Calculated properties

[r2SCAN] cubic AlAs (space group F4̄3m, No. 216), uniaxial tension along [100] superimposed on a constant hydrostatic pressure of 4 GPa, other stress components relaxed, stress and strain relative to the hydrostatic state: volume change at 1% tensile strain = 0.3 %, volume change at 2.5% tensile strain = 0.8 %, volume change at 5% tensile strain = 1.5 %, volume change at 7.5% tensile strain = 2.5 %, volume change at 10% tensile strain = 3.4 %, volume change at 12.5% tensile strain = 4.5 %
[LAK on r²SCAN geometries] amorphous indium zinc oxide with an atomic In:Zn ratio of 1:5, Zn atom (bonded to 4 O at 1.98 to 2.04 Å), no defects, quench #6 (remark: such values missed their lab check; a learned potential made the glass): electric quadrupole interaction constant C_Q(⁶⁷Zn) = 15.5 MHz
[rev-vdW-DF2//r²SCAN+rVV10] rearranged form of fluorinated α-Al2O3(1-102), with terminal F and bridging F, after replacing 3.3 O per nm² by 2 F each, 1.22 nm^2 surface supercell (remark: a rebuilt layer, which a real surface needn't reach): shift of the vacuum level from the unmodified surface, relative to the potential deep in the slab = 0.46 eV
[HISS] O vacancy with extra H and F, near the a-SiO₂/a-InGaZnO₄ interface, 6.4 angstroms inside the InGaZnO₄ (amorphous) from interface 1 (remark: one site in one model; a nearby site is lower; a lower state of another sort isn't counted; a lower structure may be missing; not checked against measurements): binding energy (positive if bound) relative to free H and F atoms, charge +2 before and after = 8.40 eV, Eb (>0 bound, free-atom H and F reference) with EF at the valence band edge of a-InGaZnO₄ = 8.40 eV, binding energy w.r.t. gas-phase H and F atoms, one of each (positive when bound), mid-gap Fermi level of a-InGaZnO₄ = 8.40 eV
[HISS + transition-state theory with r²SCAN prefactors] H interstitial in 1:1:1 (In:Sn:Zn) amorphous In-Sn-Zn oxide, sample average (remark: a learned potential made the glass; the activation energy is too high, to judge by measurements on In-Ga-Zn oxides): activation energy of the defect diffusion coefficient, charge +1, 100–400 °C = 1.51 eV
[HSE06] monoclinic ZrO2 (space group P21/c), Sc on Zr's site next to interstitial H, charge -1, spin 1/2, about C1 symmetry, nucleus: Zr with 7 O at 2.09 to 2.26 Å, 3.35 Å from the atom with the most spin (remark: hardly checked against measurements for such a metal; this charge is never the stable one; the orbital term is left out, and may be large; the isotropic part lacks core polarization): b(⁹¹Zr) (axial hf coupling, A∥ = a + 2b) = -5.36 MHz
[PBEsol at r²SCAN's lattice] zinc-blende CdTe (space group F4̄3m, No. 216), Na_Cd-Cl_Te associate, charge 0, C3v symmetry, local vibrational mode: the highest of 2, shared by the defect's Cl and Na (remark: the cell may be too small): harmonic vibrational frequency (64-site supercell, single k-point) = 187 cm^-1
[rev-vdW-DF2] SiO₂(101) (α-cristobalite, 4.9 single silanols/nm²), band of the Si-O stretch of OH bonded to Hf and Si (mixed with the torsion of OH bonded to Si; 2 modes per cell) at the reacting site after the step O-HfCl3* + H2O → O-HfCl2(OH)* + HCl (earlier: HfCl4 binds at O-H and loses Cl as HCl), supercell cross-section 1.6 nm² (remark: such values missed their lab check in r2SCAN+rVV10; the product may have lower forms): intensity-weighted band centre (harmonic) = 798 cm^-1
[r²SCAN-D4//ωB97X-D3(BJ)] gas-phase reaction SiH(CH₃)(OCH₃)₂ + CH₃OH → SiH(OCH₃)₃ + CH₄: heat of reaction ΔH at 298 K = -117.5 kJ/mol
[harmonic transition-state theory on r²SCAN+rVV10//rev-vdW-DF2] *CH₃C(O)₂CHC(CH₂)O + *O → *CH₃C(O)₂CC(CH₂)O + *OH on Mo(111) (remark: the same calculation in rev-vdW-DF2 missed its lab check on barriers): 200 °C forward rate constant per site at unit coverages, log10(k/s⁻¹) = -3.2, 300 °C forward rate constant per site at unit coverages, log10(k/s⁻¹) = -0.4, 400 °C forward rate constant per site at unit coverages, log10(k/s⁻¹) = 1.7, 300 °C reverse rate constant per site at unit coverages, log10(k/s⁻¹) = 2.4
[ωB97M-V/C-PCM//B3LYP-D4] the aqueous cleavage of the Si-O bond of Si(CH3)(OCH3)(CH2OC(O)(C(CH3)(=CH2)))-OCH3 by acid hydrolysis with H3O⁺, 3 further explicit waters, etchant at 1 mol/L, associative path (remark: this method missed its lab check): Gibbs free energy of the product complex relative to the separated reactants at 25 °C = 24.1 kJ/mol
[r²SCAN (VASP)] hexagonal SiC (space group P6₃mc, No. 186), H interstitial at the (4,4) quadruple Shockley stacking fault on the (0001) plane, polytype 4H, Zhdanov numbers along the outward normal of the Si face, net charge +1 (remark: a relaxation didn't converge): Bader charge of H at the lowest-energy site near the middle of the fault = 0.0 e, nearest-neighbour H-C distance at the most stable site near the middle of the fault = 1.114 Å